DFT results

r2SCAN with HSE06's shift run on amorphous Ge22Sb18Se60 (remark: a learned potential made the glass) finished: refractive index (1550 nm) = 2.963
r2SCAN with HSE06's shift run on Ge17Sb29Te54 glass (at.%) (remark: a learned potential made the glass) finished: refractive index (1550 nm) = 5.171
r2SCAN with HSE06's shift run on amorphous Ge30Se52S18 (remark: a learned potential made the glass) finished: refractive index (1550 nm) = 2.359
r2SCAN with HSE06's shift run on amorphous Ge28Sn8Te64 (remark: a learned potential made the glass) finished: refractive index (1550 nm) = 4.705